CuSO4 [#112], (101) slab, 3.9-Å-thick slab by DFT-HSE06 => net spin moment 0.17 μ_B/atom
Zr2TiS4Se2 [#8] by EV93 (remark: doubtful) => electron effective mass m* 0.75 m₀
In3AsSb2 [#12], phosphorus on the antimony site (next to 5 In and 1 Sb), substituted fraction x = 1/8 by DFT-HSE06 => N(E) within ~0.4 eV of EF 0.270 states/eV per atom
YMoN3 [#40], (100) slab, 3.7-Å-thick slab by DFT-HSE06 => E_vac − E_CBM 2.58 eV
Cs2CaSe2 [#15], neutral cesium vacancy, cell size N_atoms = 30 by DFT-HSE06 => calculated max. energy gap near EF 3.151 eV, calculated ε(lowest unoccupied) − ε(highest occupied) 0.000 eV
SbSeCl, bromine on the chlorine site in a sheet, substituted fraction x = 1/12 by DFT-PBEsol (remark: doubtful) => E_vac − E_CBM 4.53 eV
VRh2Pt [#40], (100) slab, 6.5-Å-thick slab by DFT-r2SCAN => vacuum work function 5.22 eV
CaTeO4 [#60], copper on the calcium site, substituted fraction x = 1/8 by DFT-r2SCAN => net magnetic moment of the simulation cell (spin only) 1 Bohr magnetons, maximum atom-resolved spin moment 0.710 Bohr magnetons
NaAlSe2 [#140], (100) slab, 11.3-Å-thick slab by HISS => calculated band gap 3.76 eV
Pb3S2Se [#15], (010) slab, 19.0-Å-thick slab by r²SCAN+rVV10 => E_vac − E_CBM 4.11 eV
Heusler YAu2In [Fm-3m], (110) surface, 9.7 Å film by DFT-HSE06 => calculated band gap 0.00 eV
PtNiCu2 [#139], cobalt on the nickel site, substituted fraction x = 1/8 by BEEF-vdW (remark: doubtful) => spin polarization P close to the Fermi level -16.47 %, net magnetic moment of the simulation cell (spin only) 3.287 Bohr magnetons
GeS, neutral S vacancy in a sheet, 32-atom cell by HISS => calculated max. energy gap near EF 1.871 eV, calculated ε(lowest unoccupied) − ε(highest occupied) 1.871 eV
V2CuGa [#11], (001) slab, 8.3-Å-thick slab by DFT-HSE06 => calculated band gap 0.00 eV
Nb2Ru, (001)-oriented film, ~10 Å thick, outermost Nb replaced by Al by MS0 => N(E) within ~0.2 eV of EF 0.458 states/eV per atom
WCu4Al3, (110)-oriented film, ~8 Å thick, outermost Al replaced by Pt by rev-vdW-DF2 => calculated band gap 0.00 eV
InFeGa [Cmcm] by DFT-r2SCAN => calculated band gap 0.00 eV
Sc2Ge2Se5 [#8], (010) slab, 5.5-Å-thick slab by PET-OMat-S (machine-learned potential) => surface energy σ 0.13 J/m²
Heusler MnRu2Ga [Fm-3m] by DFT-r2SCAN (remark: not the ground state) => lattice parameter a 5.961 Å, crystallographic density Dx 10.25 g/cc, mean NN distance 2.581 Å, minimum nearest-neighbour distance 2.581 Å; vs measured: a = 5.992 Å (L21, 298 K)
MoNi2Si3 [Pmc21] by r²SCAN+rVV10 => N(E) within ~0.4 eV of EF 0.236 states/eV per atom
CuAl2-type FeGe2, rhodium on the germanium site, substituted fraction x = 1/16 by DFT-PBEsol => N(E) within ~0.4 eV of EF 0.596 states/eV per atom, spin polarization P close to the Fermi level -22.55 %, net magnetic moment of the simulation cell (spin only) 9.195 Bohr magnetons, maximum atom-resolved spin moment 1.328 Bohr magnetons
Ta2Nb7 [#12] by SOGGA11 => N(E) within ~0.4 eV of EF 1.413 states/eV per atom
CaCu2Al [#194], neutral copper vacancy, vs. pure elements, 32 atoms/cell by DFT-PBEsol => E_form 0.91 eV
HgAsP [#160], selenium on the phosphorus site, substituted fraction x = 1/16 by DFT-PBEsol (remark: doubtful) => energy of substitution 0.22 eV